Simulation summary

Sn4Se3SC4N4F4 (space group Pm), +1.5% biaxial strain in the (001) plane | B3PW91 | calculated smallest valence-to-conduction band gap at the same k-point: 4.002 eV
Y3Sc2Ga2N7 (space group I4/mmm) | PET-OMat-S+D3(BJ) (machine-learned potential) | average volume per atom: 12.4 Å³ per atom
W-Cu compound W6Cu7 (space group R-3m, rhombohedral), +1% uniaxial deformation along [1-100] | DFT-PBEsol | average volume per atom: 13.1 Å³ per atom
Cs2AgAuS2 (space group P-6m2), P-6m2 order with 50% unlike pairs | DFT-PBEsol | energy difference ΔE with respect to the P-6m2 arrangement having 0% dissimilar-atom pairs: 3.269 meV per atom